Computed values

crystal & symmetry & method & result \\
\hline
PtSe2 & Cmcm & DFT (r2SCAN) & mean Bader atomic volume of platinum 18.7 Å3; mean Bader atomic volume of selenium 21.0 Å3 \\
lithium calcium cadmium fluoride (LiCaCd$_2$F$_8$) & Pmmm, orthorhombic & DFT (r2SCAN) & total magnetic moment per atom 0.1 Bohr magnetons per atom \\
Cs$_2$NiAtO$_6$ & C2/m, monoclinic & hybrid DFT (HSE06) & theoretical E$_g$ (direct) 2.81 eV; theoretical E$_g$ (with SOC) 2.77 eV \\
lithium chromium chloride (LiCrCl$_4$) & Imma, orthorhombic & r²SCAN+U & DOS effective mass m$_d$* of the conduction band 4.6 mₑ; effective DOS N$_c$ (T = 300 K) 2.5e+20 cm^-3; energy separation to the next conduction band of the same spin 0.00 eV; effective mass (holes) 2.5 mₑ; m*$_{DOS}$,h 6.6 mₑ; 300 K effective density of valence-band states N$_V$ 4.3e+20 cm^-3 \\
intermetallic ScW$_4$Mo$_5$ & P4/mmm, tetragonal & DFT (r2SCAN) & mean Bader atomic volume of scandium 10.9 Å3; mean Bader atomic volume of tungsten 16.6 Å3; mean Bader atomic volume of molybdenum 16.9 Å3 \\
intermetallic BaCa$_5$Mg$_6$ & Cmmm, orthorhombic & DFT (r2SCAN) & 44 component of the elastic stiffness tensor in Voigt notation 22.8 GPa; 55 component of the elastic stiffness tensor in Voigt notation 23.1 GPa; 66 component of the elastic stiffness tensor in Voigt notation 4.9 GPa \\
intermetallic Zr$_5$Ni$_2$Al & I4/mmm, tetragonal & DFT (r2SCAN) & volume per atom 19 A^3/atom \\
Ni3PS & P21/m & DFT (r2SCAN) & phosphorus electric field gradient (V$_{zz}$) 1.94 ×10²¹ V/m²; asymmetry parameter η of the P EFG tensor 0.24; sulfur electric field gradient (V$_{zz}$) 1.65 ×10²¹ V/m²; asymmetry parameter η of the S EFG tensor 0.86; abs(C$_Q$) for S 2.76 MHz; highest NQR transition frequency for S 1.54 MHz \\